Simulation summary

* PdCu2Ag in Fm-3m: r²SCAN shortest Cu–Ag bond length 2.61 Å, shortest Pd–Cu bond length 2.61 Å
* YSc3 in P-6m2, no. 187: r²SCAN Re(ε) at 633 nm 0.09, Im(ε) at 633 nm 20
* C7H8N2O3 in Pnma: r²SCAN bandgap (r2SCAN, SOC not included) 1.58 eV
* RaBi2O4 in C2/m, no. 12: r2SCAN+rVV10 number of 6s electrons per bismuth atom in filled states 1.6, VBM-referenced center of mass of the occupied Bi 6s partial DOS -8.15 eV, number of 6p electrons per bismuth atom in filled states 1.6, VBM-referenced center of mass of the occupied Bi 6p partial DOS -2.79 eV, number of 2p electrons per oxygen atom in filled states 5.1, VBM-referenced center of mass of the occupied O 2p partial DOS -1.73 eV
* Sc4NCl6 in Pbam, no. 55: r²SCAN Sc 3d projected DOS at the Fermi level (states/eV per Sc atom) 0.94, N 2p projected DOS at the Fermi level (states/eV per N atom) 0.054, Cl 3p projected DOS at the Fermi level (states/eV per Cl atom) 0.059
* NiRhIn2 in P4/mmm, no. 123: r²SCAN N(E_F) 0.50 per eV per atom
* NbV4Ga in Cmmm: r²SCAN ⟨q_Bader⟩(Nb) -0.01 e, ⟨q_Bader⟩(V) 0.23 e, ⟨q_Bader⟩(Ga) -0.93 e
* Cu2Mg11O13 in C2/m, no. 12: r²SCAN mean Bader atomic volume of copper 9.0 Å³, mean Bader atomic volume of magnesium 4.5 Å³, mean Bader atomic volume of oxygen 13.6 Å³